Computed values

With HSE06 on r²SCAN+rVV10 geometries, we obtain for a bilayer of ZrSSe (Se-Zr-S from the bottom) on SnS2 in AbC BcA stacking (sites lettered from the bottom, anions in capitals, strained to a common lattice) (remark: not checked against measurements) a theoretical band gap of 1.25 eV.

Calculations on Er at the Ti position in anatase titania in #141 with DFT (r2SCAN) (remark: this charge state isn't settled) yield a displacement of the Er atom from the lattice site (charge +1) of 0.18 Å.

Calculations on a Si atom (bonded to C and 3 Cl) of intact adsorbed SiMeCl3 on clean Rh(111) (coverage 1.01 per nm²) with r²SCAN+rVV10 (remark: at best metastable, as a reacted form is lower) yield a bond length Si-C of 1.83 Å, a shortest bond length Si-Cl of 2.03 Å, a longest bond length Si-Cl of 2.07 Å and a height above the adsorbate-free surface's top heavy atom of 3.6 Å.

Calculations on the reaction Al(acac)I2* → AlI2* + acac* on Al/Cu-terminated θ-CuAl2(101) (acac: acetylacetonate) with optB88-vdW//rev-vdW-DF2 (remark: this method puts whole depositions too far uphill) yield a reaction energy (each species adsorbed separately) of 0.15 eV.

Calculations on an F atom (in F5W; bonded to W; F-W 1.85 Å; one of 4 alike) of the adsorbed product of the step O-H* + WF6 → O-WF5* + HF on GaAs(110) with one OH on each surface Ga atom and one H on each surface As atom (coverage 0.74 per nm²) with r²SCAN on r²SCAN+rVV10 geometries (remark: the surface is metastable, as it has a lower form; the product may have lower forms) yield a Bader charge of F (ground state) of -0.61 e and a range of the initial-state F 1s shifts over the like atoms (highest less lowest) of 0.19 eV.

Calculations on N on O's site next to P on Si's site in ZrSiO4 in I41/amd (charge -1, spin 1/2, about C1 symmetry, nucleus: O with 1 Si at 1.61 Å and 2 Zr at 2.19 to 2.21 Å, 2.21 Å from the atom with the most spin) with DD-PBE0 on HSE06 geometries (remark: this charge is never the stable one) yield an isotropic ¹⁷O hyperfine coupling a of 6.06 MHz, an axial ¹⁷O hyperfine coupling b (A∥ = a + 2b) of -1.74 MHz and a net spin on the atom (in its Voronoi cell) of 0.040 electrons.

Calculations on an interstitial of H within the atomic layer of free-standing single-layer GaSe with rev-vdW-DF2 yield a most stable charge with Fermi level in mid gap of 1 e.

Calculations on the band of the O-H stretch of hydrogen-bonded OH bonded to Al and In (one mode per cell) at the reacting site before the step O-AlCl2* + H2O → O-AlCl(OH)* + HCl (earlier: AlCl3 monomer binds at O-H and loses Cl as HCl) on InGaZnO4 (amorphous, surface OH: 6.9 nm⁻²) (1.2 nm² cell) with r²SCAN+rVV10 (remark: such values missed their lab check in r2SCAN+rVV10; one small patch, and a learned potential made the glass; rough for a hydrogen-bonded group) yield an anharmonic wavenumber (Morse estimate) of 2748 cm-1.

With PBE0-D3(BJ)//ωB97X-D3(BJ), we obtain for the gas-phase dissociative ionization e⁻ + SbH(NEtMe)2 → SbH(NEtMe)⁺ + NEtMe + 2 e⁻ (remark: not checked against measurements) a thermochemical threshold energy at 0 K of 8.66 eV.

Calculations on one Ar atom on free-standing graphene with a divacancy whose 4 rim atoms each carry one H with transition-state theory on HSE06-D3(BJ) on r²SCAN+rVV10 geometries (remark: not checked against measurements; rough, by a factor of ten or more; no tunnelling) yield a log10 of the rate of crossing the barrier through the sheet in s⁻¹ (per opening, from the gas at 1 bar, 25 °C) of -105.3 and a log10 of the rate of crossing the barrier through the sheet in s⁻¹ (per opening, from the gas at 1 bar, 400 °C) of -43.4.

With r²SCAN+rVV10, we obtain for Sr at the Mo position in α-molybdenum ditelluride a Bader charge of the Sr atom (defect charge -2) of 1.23 e.

Calculations on gaseous CuCl(CNMe) (name: chloro(methyl isocyanide)copper) with G0W0@ωB97X-D3(BJ)//ωB97X-D3(BJ) (remark: not checked against measurements) yield a binding energy of occupied level 7 (counted from the highest, with levels of like energy grouped) of 15.7 eV, a binding energy of occupied level 8 (counted from the highest, with levels of like energy grouped) of 17.7 eV, a binding energy of occupied level 9 (counted from the highest, with levels of like energy grouped) of 19.8 eV, a binding energy of occupied level 10 (counted from the highest, with levels of like energy grouped) of 22.4 eV, a binding energy of occupied level 11 (counted from the highest, with levels of like energy grouped) of 26.3 eV and a binding energy of occupied level 12 (counted from the highest, with levels of like energy grouped) of 31.4 eV.